Calculated properties

r2SCAN+rVV10//rev-vdW-DF2 predicts that CH3CH2OH* dissociation into CH3CH2O* + H* on the Rh(111) surface at an acac coverage of 1.9 nm⁻² (1.57 nm² cell, acac: acetylacetonate) (remark: the same calculation in rev-vdW-DF2 missed its lab check on clean surfaces' barriers; the barrier may be too high, as the path starts above the reactants' lowest state; the slab's lower magnetic state isn't used) has an Ea from the adsorbed reactant of 1.05 eV and an activation barrier for the back reaction starting from separately adsorbed products of 0.99 eV.